Calculated properties

Crystal & System & Method & Remark & Solute binding energy relative to a substitutional site in bulk Al$_{3}$Sc, negative if bound [eV] \\
\hline
Al$_{3}$Sc (L12, Cu3Au structure type), Σ5 (310)[001] symmetric tilt GB, Cu on Sc site & substitutional at a Sc site 1.6 Å from the GB plane, one solute per 1.06 nm² & DFT (r2SCAN) & not checked against measurements & -0.63 \\